Calculated properties

TaTiH4 in P4/mmm, element: H / PBEsol, harmonic / lowest optical phonon at Γ (negative if imaginary) by PBEsol 180 cm⁻¹ / highest phonon at Γ without the LO shift by PBEsol 1396 cm⁻¹ / lowest phonon among the waves that double the cell (negative if imaginary) by PBEsol 79 cm⁻¹ / most imaginary phonon (negative, or 0 if there is none) by PBEsol 0 cm⁻¹ / top of the phonon spectrum by PBEsol 1479 cm⁻¹ / mean phonon frequency by PBEsol 920 cm⁻¹
Tl3NaSe4 in I422, element: Na / PBEsol, harmonic / lowest optical phonon at Γ (negative if imaginary) by PBEsol 26 cm⁻¹ / highest phonon at Γ without the LO shift by PBEsol 194 cm⁻¹ / lowest phonon among the waves that double the cell (negative if imaginary) by PBEsol 20 cm⁻¹ / most imaginary phonon (negative, or 0 if there is none) by PBEsol 0 cm⁻¹ / top of the phonon spectrum by PBEsol 194 cm⁻¹ / mean phonon frequency by PBEsol 91 cm⁻¹
CaGeO3 in R-3c / PBEsol, harmonic / lowest optical phonon at Γ (negative if imaginary) by PBEsol 54 cm⁻¹ / highest phonon at Γ without the LO shift by PBEsol 780 cm⁻¹ / lowest phonon among the waves that double the cell (negative if imaginary) by PBEsol 83 cm⁻¹ / most imaginary phonon (negative, or 0 if there is none) by PBEsol 0 cm⁻¹ / top of the phonon spectrum by PBEsol 780 cm⁻¹ / mean phonon frequency by PBEsol 345 cm⁻¹
Zn2Pd3TiH in P4/mmm / PBEsol, harmonic / lowest optical phonon at Γ (negative if imaginary) by PBEsol 82 cm⁻¹ / highest phonon at Γ without the LO shift by PBEsol 1052 cm⁻¹ / lowest phonon among the waves that double the cell (negative if imaginary) by PBEsol 45 cm⁻¹ / most imaginary phonon (negative, or 0 if there is none) by PBEsol 0 cm⁻¹ / top of the phonon spectrum by PBEsol 1131 cm⁻¹ / mean phonon frequency by PBEsol 268 cm⁻¹